First-principles data

PBE predicts that the (110) surface plane of zinc blende Si0.5Ge0.5 (9.8-Å-thick slab passivated with hydrogen) has an ionization potential of 4.59 eV.
PW91 gives a neutral silicon-on-carbon antisite defect in Si4Ge3C (P-43m) (cell size N_atoms = 32) an electronic density of states near the Fermi level (within about 0.4 eV) of 0.057 states/eV per atom.
WC gives a neutral Li vacancy (site 3 of 6) in Li11Mg (P-6m2) (48-atom cell, Li-rich) (remark: doubtful: it includes the strain energy of another functional's geometry) an E_form of 0.62 eV.
PBE predicts that a neutral titanium-on-bismuth antisite defect (site 2 of 2) in Bi2TiMoO8 (C2) (cell size N_atoms = 24) has an average nearest-neighbor outward relaxation at the defect site of -0.102 angstrom and a maximum host-atom displacement of 0.296 angstrom.